Q: What does PBE+D3(BJ) give for Al2Se2ClBr (Pmm2)?
A: The distance from Al to its farthest first-shell neighbor is 2.595 Å.

Q: What does PET-MAD-S 1.6 (machine-learned potential) give for Ga2PAs (P3m1) (+4.5% biaxial strain in the (0001) plane)?
A: The ΔE vs. the undeformed cell is 40.78 meV atom⁻¹ and the ⟨σ_∥⟩ (tension positive) is 6.308 GPa.

Task: estimate the PBEsol result for Na3Y3Se5S (Cm) (at 4 GPa) (remark: without LO-TO splitting).
Answer: top zone-centre optical mode 258 cm⁻¹

Task: estimate the LDA result for In2GaP3 (Imm2) (-0.75% uniaxial strain along [100]).
Answer: distance from P to its farthest first-shell neighbor 2.525 Å and average Poisson strain 0.196 %

Q: What does revPBE give for Co2Pd2SiGe (P-6m2) (at 4 GPa)?
A: The theoretical band-gap energy is 0.00 eV.

Task: estimate the r²SCAN result for AgCu2Ge (Pm) (-4.5% uniaxial strain along [010], other dimensions held) (remark: doubtful).
Answer: ΔE vs. the undeformed cell 18.41 meV atom⁻¹

Task: estimate the SevenNet-0+D3(BJ) (machine-learned potential) result for BST50 (P4mm).
Answer: E_f -3.25 eV/atom

Task: estimate the PBEsol result for TiAgPt2 (P4/mmm) (on the lattice of TiAgAl2).
Answer: net magnetic moment μ 0.17 Bohr magnetons per atom

Task: estimate the PBE result for In5PdSn2 (Pmm2).
Answer: atomic volume 25.1 Å3/atom

Q: What does PET-OMat-S (machine-learned potential) give for Y4Sc3AlN8 (P2/m) (remark: without LO-TO splitting)?
A: The top zone-centre optical mode is 608 cm⁻¹.

Q: What does PBE0 give for Sr2ZrPbO6 (Amm2)?
A: The theoretical lowest direct band-gap energy E_dir is 3.445 eV.

Q: What does rigid-ion Morse (force field) give for Ba2SrTi3O9 (P4mm) (+3% biaxial strain in the (100) plane) (remark: doubtful)?
A: The ΔE vs. the undeformed cell is 14.17 meV atom⁻¹ and the ⟨σ_∥⟩ (tension positive) is 5.771 GPa.